Formula & System & Theory & Remark & O K-edge absorption onset shift relative to the same atom without the defect [eV] & Change in oxygen K-edge X-ray absorption centroid energy from that of the same atom without the defect [eV] \\
\hline
amorphous indium-gallium oxide (1:2 In:Ga) & O atom (of a hydroxyl; neighbours Ga at 1.92 Å (which has 5 O), In at 2.10 Å (5 O); H at 0.971 Å; 0.97 Å from the defect) at interstitial H (charge +1; as a hydroxyl; nearest metals Ga at 2.4 Å, In at 2.6 Å, Ga at 3.1 Å, Ga at 3.2 Å and In at 3.2 Å) & r²SCAN with a full core hole & such values missed their lab check; a learned potential made the glass; includes a lasting rearrangement of the glass & 2.80 & 1.17 \\
amorphous indium-zinc oxide (2:1 In:Zn) & O atom (neighbours Zn at 2.04 Å (which has 4 O), In at 2.17 Å (5 O), In at 2.18 Å (5 O), In at 2.50 Å (5 O); 2.21 Å from the defect) at an O vacancy (charge +2; the missing O was bonded to 3 In and 1 Zn; nearest metals Zn at 2.1 Å, In at 2.4 Å, In at 2.5 Å, In at 3.0 Å and Zn at 3.7 Å) & LAK with a full core hole on r²SCAN geometries & such values missed their lab check; a learned potential made the glass; includes a lasting rearrangement of the glass & -0.06 & -0.13 \\
a-InGaZnO4 model prepared by cooling at 270 K/ps & O atom (neighbours Ga at 1.78 Å (which has 4 O), Zn at 1.89 Å (4 O), Zn at 1.96 Å (6 O); 3.32 Å from the defect) at an O vacancy (charge +2; the missing O was bonded to 1 Ga and 2 Zn; nearest metals Ga at 2.0 Å, Ga at 3.0 Å, Zn at 3.0 Å, Zn at 3.0 Å and Ga at 3.1 Å) & r²SCAN with half a core hole & such values missed their lab check; a learned potential made the glass; includes a lasting rearrangement of the glass & -0.10 & 0.22 \\
amorphous In-Zn oxide (In:Zn = 5:1) & O atom (of a hydroxyl; neighbours In at 2.24 Å (which has 6 O), In at 2.37 Å (6 O), In at 2.46 Å (6 O); H at 0.971 Å; 0.97 Å from the defect) at interstitial H (charge +1; as a hydroxyl; nearest metals In at 2.7 Å, Zn at 2.7 Å, In at 2.8 Å, In at 2.9 Å and In at 3.2 Å) & r²SCAN with a full core hole & such values missed their lab check; a learned potential made the glass; includes a lasting rearrangement of the glass & 1.34 & 0.89 \\